Task: estimate the HSE06 result for a (101)-oriented slab of CCo4Fe2Ge2 (approximately 12 Å thick, {111} in cubic notation).
Answer: calculated bandgap energy 0.00 eV

Task: estimate the PBEsol+DMFT result for a tetragonal Cr2Ga4Sc(101) slab (space group I4/mmm, No. 139) (7.8-Å-thick slab).
Answer: calculated bandgap energy 0.00 eV

Q: What does r2SCAN give for tetragonal AuTa (space group P4/mmm, No. 123)?
A: The calculated bandgap energy is 0.00 eV.

Task: estimate the OFR2 result for monoclinic ordered In0.5Ga0.5Se0.125S0.125Te0.75 (space group Pm, No. 6).
Answer: calculated bandgap energy 0.00 eV